First-principles data

| Compound | Symmetry | Case | Method | Average outward relaxation of the first-neighbor shell around the defect [angstrom] | Largest atomic shift in the host crystal [angstrom] |
|---|---|---|---|---|---|
| Mn-Fe-Al compound Mn3FeAl4 | P4/mmm | neutral Al-on-Mn antisite defect (next to 8 Al and 6 Mn), 32-site supercell | DFT-PBEsol | 0.046 | 0.078 |
| Ga4P3Sb | I-42m | neutral Ga-on-P antisite (site 2 of 2), 32-atom cell | DFT-r2SCAN | 0.069 | 0.131 |